DFT (r2SCAN) run on In-Ga-Zn oxide (amorphous, 1:4:1 metal atomic ratio), O atom (bonded to 1 Ga and 2 Zn; to 2 Ga and 2 Zn without the defect; 3.06 Å from the defect) at an O vacancy (charge +2; the missing O was bonded to 1 In, 2 Ga and 1 Zn; nearest metals In at 2.4 Å, Ga at 2.5 Å, Zn at 2.7 Å, Ga at 2.8 Å and Zn at 3.2 Å) (remark: not checked against measurements; a learned potential made the glass; includes a lasting rearrangement of the glass; without the cell's charged background, about 0.2 eV higher per unit of positive charge; with the core hole its sign may differ) finished: initial-state oxygen 1s core-electron binding energy minus its mean value in the film without defects = -0.87 eV, change in the atom's initial-state O 1s binding energy on introducing the defect = -0.47 eV
DFT (r2SCAN) run on In2O3 (amorphous), O atom (bonded to 4 In; 2.87 Å from the defect) at an O vacancy (charge +2; the missing O was bonded to 4 In; nearest metals In at 2.1 Å, In at 2.3 Å, In at 2.6 Å, In at 2.7 Å and In at 3.3 Å) (remark: not checked against measurements; a learned potential made the glass; without the cell's charged background, about 0.2 eV higher per unit of positive charge; with the core hole its sign may differ) finished: initial-state oxygen 1s core-electron binding energy minus its mean value in the film without defects = 0.28 eV, change in the atom's initial-state O 1s binding energy on introducing the defect = 0.20 eV
DFT (r2SCAN) run on amorphous In-Ga oxide (In:Ga = 1:5), O atom (bonded to 1 In and 2 Ga; 3.97 Å from the defect) at an O vacancy (charge +2; the missing O was bonded to 3 Ga; nearest metals Ga at 2.2 Å, Ga at 2.3 Å, Ga at 2.3 Å, Ga at 3.4 Å and In at 3.4 Å) (remark: not checked against measurements; a learned potential made the glass; without the cell's charged background, about 0.2 eV higher per unit of positive charge; with the core hole its sign may differ) finished: initial-state oxygen 1s core-electron binding energy minus its mean value in the film without defects = 0.24 eV, change in the atom's initial-state O 1s binding energy on introducing the defect = -0.07 eV
DFT (r2SCAN) run on a-GaZnO (Ga:Zn = 1:2), O atom (bonded to 1 Ga and 3 Zn; 3.84 Å from the defect) at interstitial H (charge +1; as a hydroxyl; nearest metals Ga at 2.2 Å, Ga at 2.4 Å, Zn at 2.5 Å, Zn at 2.7 Å and Zn at 2.9 Å) (remark: not checked against measurements; a learned potential made the glass; without the cell's charged background, about 0.2 eV higher per unit of positive charge; with the core hole its sign may differ) finished: initial-state oxygen 1s core-electron binding energy minus its mean value in the film without defects = -0.05 eV, change in the atom's initial-state O 1s binding energy on introducing the defect = 0.18 eV
DFT (r2SCAN) run on a-InGaZnO4 obtained at a quenching rate of 3 K ps⁻¹, O atom (bonded to 2 In and 2 Zn; 2.86 Å from the defect) at an O vacancy with one H 2.1 Å away (charge -1; as H on metal; the missing O was bonded to 2 In, 1 Ga and 1 Zn; the metals nearest to the vacant site are In at 1.3 Å, In at 2.1 Å, Ga at 2.3 Å, Zn at 2.7 Å and Ga at 3.4 Å) (remark: not checked against measurements; a learned potential made the glass; metals trap two of the electrons, and in HSE06 such forms are almost never as stable as charge +1; without the cell's charged background, about 0.2 eV higher per unit of positive charge; with the core hole its sign may differ) finished: initial-state oxygen 1s core-electron binding energy minus its mean value in the film without defects = -0.47 eV, change in the atom's initial-state O 1s binding energy on introducing the defect = 0.01 eV
DFT (r2SCAN) run on amorphous Ga-Zn oxide (Ga:Zn = 1:1), O atom (bonded to 1 Ga and 2 Zn; 3.38 Å from the defect) at an O vacancy (charge +2; the missing O was bonded to 2 Ga and 2 Zn; nearest metals Ga at 2.2 Å, Zn at 2.4 Å, Zn at 2.5 Å, Ga at 2.6 Å and Ga at 3.2 Å) (remark: not checked against measurements; a learned potential made the glass; without the cell's charged background, about 0.2 eV higher per unit of positive charge; with the core hole its sign may differ) finished: initial-state oxygen 1s core-electron binding energy minus its mean value in the film without defects = -0.28 eV, change in the atom's initial-state O 1s binding energy on introducing the defect = 0.00 eV
DFT (r2SCAN) run on a-InGaO (In:Ga = 1:1), O atom (bonded to 2 In and 1 Ga; 2.37 Å from the defect) at an O vacancy holding one H (charge -1; as H on metal; the missing O was bonded to 3 In and 1 Ga; nearest metals Ga at 1.7 Å, In at 2.0 Å, In at 2.4 Å, In at 2.7 Å and In at 2.9 Å) (remark: not checked against measurements; a learned potential made the glass; the structure isn't a minimum in HSE06; it may ionize in a larger cell; metals trap two of the electrons, and in HSE06 such forms are almost never as stable as charge +1; without the cell's charged background, about 0.2 eV higher per unit of positive charge; with the core hole its sign may differ) finished: initial-state oxygen 1s core-electron binding energy minus its mean value in the film without defects = -0.02 eV, change in the atom's initial-state O 1s binding energy on introducing the defect = 0.20 eV
DFT (r2SCAN) run on In-Ga-Zn oxide (amorphous, 2:3:1 metal atomic ratio), O atom (bonded to 1 In and 2 Ga; 3.20 Å from the defect) at an O vacancy (charge 0; the missing O was bonded to 1 In and 2 Ga; nearest metals Ga at 1.6 Å, Ga at 1.6 Å, In at 2.3 Å, Ga at 3.5 Å and Ga at 3.8 Å) (remark: not checked against measurements; a learned potential made the glass; with the core hole its sign may differ) finished: initial-state oxygen 1s core-electron binding energy minus its mean value in the film without defects = 0.23 eV, change in the atom's initial-state O 1s binding energy on introducing the defect = -0.14 eV
DFT (r2SCAN) run on amorphous In-Zn oxide (In:Zn = 1:3), O atom (bonded to 4 Zn; 3.56 Å from the defect) at interstitial H (charge -1; as a hydroxyl; nearest metals Zn at 2.2 Å, Zn at 2.4 Å, Zn at 2.5 Å, Zn at 2.5 Å and Zn at 2.6 Å) (remark: not checked against measurements; a learned potential made the glass; it may ionize in a larger cell; metals trap two of the electrons, and in HSE06 such forms are almost never as stable as charge +1; without the cell's charged background, about 0.2 eV higher per unit of positive charge; with the core hole its sign may differ) finished: initial-state oxygen 1s core-electron binding energy minus its mean value in the film without defects = -1.07 eV, change in the atom's initial-state O 1s binding energy on introducing the defect = -0.48 eV
DFT (r2SCAN) run on amorphous In-Ga-Zn oxide (In:Ga:Zn = 5:1:6), O atom (bonded to 2 In and 1 Zn; 3.09 Å from the defect) at an O vacancy (charge 0; the missing O was bonded to 2 In and 1 Ga; nearest metals In at 1.6 Å, Ga at 1.7 Å, In at 2.4 Å, Zn at 3.3 Å and In at 3.6 Å) (remark: not checked against measurements; a learned potential made the glass; it may ionize in a larger cell; with the core hole its sign may differ) finished: initial-state oxygen 1s core-electron binding energy minus its mean value in the film without defects = 0.09 eV, change in the atom's initial-state O 1s binding energy on introducing the defect = -0.30 eV
DFT (r2SCAN) run on amorphous In-Zn oxide (In:Zn = 5:1), O atom (bonded to 3 In and 1 Zn; to 4 In without the defect; 2.57 Å from the defect) at interstitial H (charge -1; as H on metal; nearest metals In at 1.8 Å, In at 2.3 Å, In at 2.5 Å, In at 3.1 Å and In at 3.1 Å) (remark: not checked against measurements; a learned potential made the glass; usually not the lowest form at this charge; includes a lasting rearrangement of the glass; without the cell's charged background, about 0.2 eV higher per unit of positive charge; with the core hole its sign may differ) finished: initial-state oxygen 1s core-electron binding energy minus its mean value in the film without defects = -0.18 eV, change in the atom's initial-state O 1s binding energy on introducing the defect = -0.27 eV
DFT (r2SCAN) run on amorphous In-Ga-Zn oxide (In:Ga:Zn = 2:1:2), O atom (bonded to 1 In, 1 Ga and 2 Zn; 3.38 Å from the defect) at an O vacancy (charge +2; the missing O was bonded to 2 In and 1 Ga; nearest metals Ga at 2.0 Å, In at 2.4 Å, In at 2.4 Å, Zn at 3.1 Å and Ga at 3.3 Å) (remark: not checked against measurements; a learned potential made the glass; without the cell's charged background, about 0.2 eV higher per unit of positive charge; with the core hole its sign may differ) finished: initial-state oxygen 1s core-electron binding energy minus its mean value in the film without defects = 0.89 eV, change in the atom's initial-state O 1s binding energy on introducing the defect = 0.01 eV
DFT (r2SCAN) run on amorphous In-Zn oxide (In:Zn = 2:1), O atom (bonded to 4 In; 4.00 Å from the defect) at an O vacancy holding one H (charge +1; as H on metal; the missing O was bonded to 3 In and 1 Zn; nearest metals In at 2.3 Å, In at 2.4 Å, In at 2.4 Å, Zn at 2.7 Å and In at 2.9 Å) (remark: not checked against measurements; a learned potential made the glass; the structure isn't a minimum in HSE06; includes a lasting rearrangement of the glass; without the cell's charged background, about 0.2 eV higher per unit of positive charge; with the core hole its sign may differ) finished: initial-state oxygen 1s core-electron binding energy minus its mean value in the film without defects = 0.15 eV, change in the atom's initial-state O 1s binding energy on introducing the defect = 0.01 eV
DFT (r2SCAN) run on In-Ga-Zn oxide (amorphous, 4:2:3 metal atomic ratio), O atom (bonded to 3 In and 1 Zn; 2.94 Å from the defect) at an O vacancy holding one H (charge -1; as H on metal; the missing O was bonded to 1 In, 1 Ga and 2 Zn; nearest metals Zn at 1.6 Å, Ga at 1.7 Å, Zn at 2.0 Å, In at 2.6 Å and Zn at 3.2 Å) (remark: not checked against measurements; a learned potential made the glass; it may ionize in a larger cell; metals trap two of the electrons, and in HSE06 such forms are almost never as stable as charge +1; without the cell's charged background, about 0.2 eV higher per unit of positive charge; with the core hole its sign may differ) finished: initial-state oxygen 1s core-electron binding energy minus its mean value in the film without defects = -0.22 eV, change in the atom's initial-state O 1s binding energy on introducing the defect = -0.13 eV
DFT (r2SCAN) run on a-InZnO (In:Zn = 1:2), O atom (bonded to 4 Zn; 3.92 Å from the defect) at an O vacancy (charge +2; the missing O was bonded to 1 In and 3 Zn; nearest metals Zn at 1.9 Å, Zn at 2.3 Å, In at 2.3 Å, Zn at 2.6 Å and Zn at 2.9 Å) (remark: not checked against measurements; a learned potential made the glass; without the cell's charged background, about 0.2 eV higher per unit of positive charge; with the core hole its sign may differ) finished: initial-state oxygen 1s core-electron binding energy minus its mean value in the film without defects = 0.09 eV, change in the atom's initial-state O 1s binding energy on introducing the defect = -0.01 eV
DFT (r2SCAN) run on In-Ga-Zn oxide (amorphous, 3:2:1 metal atomic ratio), O atom (bonded to 1 In, 1 Ga and 2 Zn; 2.87 Å from the defect) at an O vacancy (charge 0; the missing O was bonded to 1 In, 1 Ga and 2 Zn; nearest metals Ga at 1.7 Å, Zn at 2.0 Å, In at 2.4 Å, Zn at 2.5 Å and Ga at 3.2 Å) (remark: not checked against measurements; a learned potential made the glass; with the core hole its sign may differ) finished: initial-state oxygen 1s core-electron binding energy minus its mean value in the film without defects = -0.38 eV, change in the atom's initial-state O 1s binding energy on introducing the defect = 0.19 eV
DFT (r2SCAN) run on In-Ga-Zn oxide (amorphous, 2:1:3 metal atomic ratio), O atom (bonded to 3 In and 1 Zn; to 3 In without the defect; 3.62 Å from the defect) at an O vacancy holding two H (charge +2; as one H on metal and a hydroxyl; the missing O was bonded to 2 In and 2 Zn; nearest metals In at 2.1 Å, In at 2.2 Å, Zn at 2.6 Å, Zn at 3.1 Å and Zn at 3.2 Å) (remark: not checked against measurements; a learned potential made the glass; without the cell's charged background, about 0.2 eV higher per unit of positive charge; with the core hole its sign may differ) finished: initial-state oxygen 1s core-electron binding energy minus its mean value in the film without defects = 0.25 eV, change in the atom's initial-state O 1s binding energy on introducing the defect = 0.77 eV
DFT (r2SCAN) run on In-Ga-Zn oxide (amorphous, 3:1:1 metal atomic ratio), O atom (bonded to 3 In and 1 Zn; 3.96 Å from the defect) at an O vacancy holding one H (charge -1; as H on metal; the missing O was bonded to 2 In and 1 Ga; nearest metals In at 2.0 Å, Ga at 2.2 Å, In at 2.3 Å, In at 3.4 Å and Ga at 3.6 Å) (remark: not checked against measurements; a learned potential made the glass; metals trap two of the electrons, and in HSE06 such forms are almost never as stable as charge +1; without the cell's charged background, about 0.2 eV higher per unit of positive charge; with the core hole its sign may differ) finished: initial-state oxygen 1s core-electron binding energy minus its mean value in the film without defects = 0.23 eV, change in the atom's initial-state O 1s binding energy on introducing the defect = 0.08 eV
DFT (r2SCAN) run on amorphous In-Ga-Zn oxide (In:Ga:Zn = 1:1:4), O atom (bonded to 4 Zn; 3.51 Å from the defect) at an O vacancy holding one H (charge -1; as H on metal; the missing O was bonded to 1 In and 2 Zn; nearest metals Zn at 1.6 Å, Zn at 1.8 Å, In at 1.8 Å, In at 2.8 Å and Zn at 2.8 Å) (remark: not checked against measurements; a learned potential made the glass; metals trap two of the electrons, and in HSE06 such forms are almost never as stable as charge +1; without the cell's charged background, about 0.2 eV higher per unit of positive charge; with the core hole its sign may differ) finished: initial-state oxygen 1s core-electron binding energy minus its mean value in the film without defects = 0.50 eV, change in the atom's initial-state O 1s binding energy on introducing the defect = -0.14 eV
DFT (r2SCAN) run on a-GaZnO (Ga:Zn = 2:1), O atom (bonded to 2 Ga and 1 Zn; 3.14 Å from the defect) at interstitial H (charge -1; as a hydroxyl; nearest metals Ga at 2.4 Å, Ga at 2.6 Å, Ga at 2.9 Å, Zn at 3.0 Å and Ga at 3.1 Å) (remark: not checked against measurements; a learned potential made the glass; metals trap two of the electrons; without the cell's charged background, about 0.2 eV higher per unit of positive charge; with the core hole its sign may differ) finished: initial-state oxygen 1s core-electron binding energy minus its mean value in the film without defects = -0.27 eV, change in the atom's initial-state O 1s binding energy on introducing the defect = 0.07 eV
DFT (r2SCAN) run on In-Ga-Zn oxide (amorphous, 1:1:2 metal atomic ratio), O atom (neighbours Zn at 1.96 Å (which has 4 O), Ga at 2.03 Å (5 O), In at 2.11 Å (6 O), In at 2.29 Å (5 O); 2.42 Å from the defect) at interstitial H (charge -1; as H on metal; nearest metals Ga at 1.7 Å, Zn at 2.2 Å, In at 2.2 Å, Zn at 2.8 Å and In at 3.1 Å) (remark: not checked against measurements; a learned potential made the glass; usually not the lowest form at this charge; without the cell's charged background, about 0.2 eV higher per unit of positive charge; with the core hole its sign may differ) finished: initial-state oxygen 1s core-electron binding energy minus its mean value in the film without defects = -0.35 eV, change in the atom's initial-state O 1s binding energy on introducing the defect = -0.50 eV
DFT (r2SCAN) run on In-Ga-Zn oxide (amorphous, 10:1:1 metal atomic ratio), O atom (neighbours Ga at 1.86 Å (which has 4 O), In at 2.03 Å (5 O), In at 2.10 Å (6 O)), defect-free quenched configuration #7 (remark: not checked against measurements; a learned potential made the glass) finished: initial-state oxygen 1s core-electron binding energy minus its mean value in the film without defects = -0.03 eV
DFT (r2SCAN) run on In-Ga-Zn oxide (amorphous, 1:3:6 metal atomic ratio), O atom (bonded to 1 In, 1 Ga and 2 Zn; 3.70 Å from the defect) at an O vacancy (charge 0; the missing O was bonded to 1 Ga and 3 Zn; nearest metals Zn at 1.7 Å, Zn at 1.7 Å, Zn at 1.9 Å, Ga at 2.1 Å and Ga at 3.3 Å) (remark: not checked against measurements; a learned potential made the glass; with the core hole its sign may differ) finished: initial-state oxygen 1s core-electron binding energy minus its mean value in the film without defects = 0.29 eV, change in the atom's initial-state O 1s binding energy on introducing the defect = 0.15 eV
DFT (r2SCAN) run on In-Ga-Zn oxide (amorphous, 1:3:2 metal atomic ratio), O atom (bonded to 1 Ga and 2 Zn; 3.90 Å from the defect) at an O vacancy (charge +2; the missing O was bonded to 2 Ga and 1 Zn; nearest metals Ga at 1.9 Å, Zn at 2.6 Å, Ga at 2.6 Å, Ga at 3.3 Å and Zn at 3.4 Å) (remark: not checked against measurements; a learned potential made the glass; without the cell's charged background, about 0.2 eV higher per unit of positive charge; with the core hole its sign may differ) finished: initial-state oxygen 1s core-electron binding energy minus its mean value in the film without defects = 0.28 eV, change in the atom's initial-state O 1s binding energy on introducing the defect = -0.01 eV